AlB3N4 in R3m, rhombohedral, at 4.5 GPa | PBE | electron effective mass 0.46 mₑ
Al3P2As in P3m1, trigonal | r2SCAN+D3(BJ) | electron effective mass 0.32 mₑ
SnO2 in P6_222, hexagonal | PBEsol | electron effective mass 0.40 mₑ [experiment: SnO2 (P42/mnm): electron mass = 0.3 m_e (density-of-states)]
AlFe3O6 in R3 | PBEsol (remark: doubtful) | electron effective mass 3.52 mₑ